Calculated properties

compound  space group  system  method  result
wolframite-type magnesium molybdate  -  (111) slab  r²SCAN  E_surf 0.76 J/m²
ZnBa2As2  #72  -  r²SCAN  mass per unit volume 5.29 g/cm^3; energy above the convex hull of competing phases -65 meV/atom; cohesive energy per atom 3.42 eV/atom